DFT results

r2SCAN meta-GGA gives a S-on-N substitution in Si2CN4 in #41 (at the 8b Wyckoff position with 1 C nearest neighbours, average distance 1.21 Å) a sulfur Bader net charge at a total defect charge of -1 of -0.73 e and a sulfur Bader net charge at a total defect charge of -2 of -0.84 e.